DFT results

compound; space group; case; method; remark; result
Cl/Si(100)-(2×1) at one Cl per dimer atom; -; HfCl4 adsorbed, supercell area of 1.18 nm²; HSE06-D3(BJ)//r2SCAN+rVV10; not checked against measurements; adsorption energy for molecular (undissociated) adsorption, negative if favorable -0.44 eV
reduced-density amorphous InGaZnO4 (ρ = 5.24 g cm⁻³); -; 96 O atoms, non-defective cell, melt-quench realization 7; DFT (r2SCAN); "not checked against measurements; a learned potential made the glass"; "average initial-state chemical shift in O 1s binding energy for the 8 atoms coordinated to 2 In and 2 Zn, with respect to the mean over all oxygen atoms -0.04 eV; average initial-state chemical shift in O 1s binding energy for the 10 atoms coordinated to 1 In and 2 Ga, with respect to the mean over all oxygen atoms 0.28 eV; average initial-state O 1s XPS chemical shift from the overall mean binding energy for the 20 atoms coordinated to 1 In, 1 Ga and 1 Zn -0.11 eV; average initial-state O 1s XPS chemical shift from the overall mean binding energy for the 5 atoms coordinated to 1 In, 1 Ga and 2 Zn 0.18 eV; average initial-state chemical shift in O 1s binding energy for the 4 atoms coordinated to 1 In and 2 Zn, with respect to the mean over all oxygen atoms -0.66 eV"
α-quartz silica; -; defect pair of a nitrogen-on-oxygen substitution and a boron-on-silicon substitution, charge -1, spin 1/2, about C1 symmetry, nucleus: O with 2 Si at 1.60 to 1.63 Å, 2.73 Å from the atom with the most spin, the higher in isotropic coupling's size of 2 such; hybrid DFT (HSE06); -; N_p↑ − N_p↓ in the atom's PAW sphere 0.022 electrons
HfRhGe; P-62m; r2SCAN structure; hybrid DFT (HSE06); -; mean Fermi velocity v_F 3.74 ×10⁵ m/s
cation-terminated In0.5Ga0.5As(001)/Al2O3 heterostructure; -; "In atom (bonded to 3 As at 2.67 to 2.72 Å and 1 In at 3.08 Å; 2.2 Å from the defect's centre; 6.1 Å into the In0.5Ga0.5As from the interface) at an As vacancy (charge +1; 4.8 Å into the In0.5Ga0.5As from the interface) in a stack"; HSE06 ΔSCF; "atoms' shifts narrowly missed their lab check; one small model of the interface; the alloy is an ordered stand-in"; In 3d CLS vs. the same atom with the defect absent 0.23 eV
MoCl5 on Mo(110) with 10.7 preadsorbed O atoms per nm²; -; A = 1.12 nm²; RPBE//rev-vdW-DF2; "the same calculation in rev-vdW-DF2 missed its lab check on clean surfaces; the layer rearranges into a higher form than its reference, and a lower one may exist; it may split as it lands; an adsorbed state may be short-lived; the layer has a lower arrangement that the search missed"; adsorption energy difference from the bare surface (positive if weaker) 3.75 eV
glassy phosphosilicate network of composition Si32P4O74 with 0.125 P atoms per Si; -; one Cl2 molecule, diffusion bottleneck in a single cell, its center 2.1 Å from the closest atom of the guest-free glass, closest contact d(Cl–O) = 2.73 Å; r2SCAN on r2SCAN+rVV10 geometries; "not checked against measurements; the glass is a bond-switching model; what the saddle joins is unconfirmed; the top is approximate, as no saddle converged"; "permeation activation energy E_P (maximum along the most favorable pathway through the glass, measured from the free gas) 1.56 eV; bottleneck energy of the easiest diffusion path through the glass, relative to the most stable site 1.65 eV"
gaseous CHF2CN; -; name: difluoroacetonitrile; CCSD(T)//ωB97X-D3(BJ); "not checked against measurements; the ion is at best metastable; a dipole-bound anion wouldn't show in this basis"; adiabatic electron affinity (AEA) with a strongly stretched anion geometry -0.31 eV
cubic magnesium oxide; Fm-3m; struck Mg lattice atom, 39.1 eV transferred to an atom coordinated to 6 O, single event, 184 atoms per cell, 0 K, initial momentum along [-0.03 0.87 1], 41° off the direction to a bonded atom, Mg lying 3.0 Å downrange at a lateral offset of 0.2 Å; r2SCAN molecular dynamics; -; "distance of the primary knock-on atom (PKA) from its initial position at 34.77 fs 2.07 Å; distance of the primary knock-on atom (PKA) from its initial position at 52.1 fs 1.96 Å; distance of the primary knock-on atom (PKA) from its initial position at 77.99 fs 2.14 Å; distance of the primary knock-on atom (PKA) from its initial position at 114.6 fs 2.79 Å; distance of the primary knock-on atom (PKA) from its initial position at 173.94 fs 2.85 Å; distance of the primary knock-on atom (PKA) from its initial position at 256.44 fs 2.96 Å"
CH3C* dissociation into CH3* and C* on the Al/Co-terminated CoAl(110) surface; -; -; rev-vdW-DF2; this method missed its lab check; E_TS − E_IS, with the adsorbed reactant as initial state 1.62 eV
V_Al–O_N defect pair at the 180° domain wall on the (11-20) plane of wurtzite AlN; -; inversion domain boundary of armchair type, boundary area per complex 107 Å², charge state -2, constituents at (0.333, 0.667, 0) and (-0.333, 0.333, 0) in the nonpolar reference structure, boundary forced to stay flat as it advances; r2SCAN on r2SCAN+rVV10 geometries; "not checked against measurements; uncorrected for its images' field, which can attract the wall"; "maximum cumulative energy rise as the domain wall passes the defect, easier direction 2.429 eV; ΔE_barrier for the DW to pass the defect, overall, harder direction 2.513 eV"
am-HfO2 with a surface OH concentration of 6.7 per nm²; -; "C atom (in C5H9O2; bonded to 3 H and C; one of 3 alike) of reacted tBuCOOH (split into C5H9O2 (on Hf) and H (on O)), θ = 0.84 nm⁻²"; r2SCAN ΔSCF on r2SCAN+rVV10 geometries; "not checked against measurements; one small patch, and a learned potential made the glass; other products may be lower"; "core-level C 1s binding-energy shift (relative to C bonded to 3 H and C in gaseous tBuCOOH) -0.78 eV; initial-state part of the C 1s shift (relative to C bonded to 3 H and C in gaseous tBuCOOH) 0.05 eV; final-state (screening) part of the C 1s shift (relative to C bonded to 3 H and C in gaseous tBuCOOH) -0.83 eV"
adsorbate-free Cu2O(111); -; ordered monolayer of the carboxylic acid C7H5F9O2 (R-COOH → RCOO* + H*, R = 1H,1H,2H,2H-perfluorohexyl, H* on a surface anion), molecules packed at 2.15 per nm², 2 to a cell; optB88-vdW on rev-vdW-DF2 geometries; "this kind of calculation missed its lab check; such changes were mostly too negative; a non-stoichiometric surface may be more stable; protons moved, so the layer isn't quite the equation's product; includes a rearrangement of the surface"; work function shift ΔΦ on coating (vacuum-level step, excluding band bending) -0.43 eV
amorphous multicomponent oxide with In, Ga and Zn cations in a mole ratio of 4:1:1; -; "In atom (bonded to 5 O; 2.48 Å from the defect) at an O vacancy (charge +2; the missing O was bonded to 3 In and 1 Zn; nearest metals In at 2.4 Å, In at 2.4 Å, In at 2.5 Å, Zn at 2.5 Å and Zn at 3.2 Å)"; LAK on r2SCAN geometries; "such values missed their lab check, which had only other elements; a learned potential made the glass"; ¹¹⁵In quadrupolar coupling constant C_Q 448 MHz
aqueous conversion of [Ce(HO2)(OH)(H2O)5]⁺ (distorted dodecahedral, doublet, ligand bound by 1 O and 1 OH, protonated at coordinated O) to [Ce(HO2)(OH)(H2O)3]⁺ (trigonal prismatic, doublet, ligand bound by 1 O and 1 OH, protonated at coordinated O); -; "balanced by liquid water; ligand, in any protonation state: peroxide"; ωB97M-V/SMD//B3LYP-D4 with no outer waters; not checked against measurements; standard-state Gibbs free energy change (25 °C) 1.7 kJ mol⁻¹
isolated Ga⁰–Ir⁰ atom pair; -; lowest-energy state found, μ > 0 for Ir(δ+) polarity; scalar-relativistic r2SCAN; -; "μ(R = 0.35 Å) 1.30 D; μ(R = 0.4 Å) -3.70 D; μ(R = 0.45 Å) -1.76 D; μ(R = 0.5 Å) -1.18 D; μ(R = 0.6 Å) -0.46 D; μ(R = 0.7 Å) -0.17 D"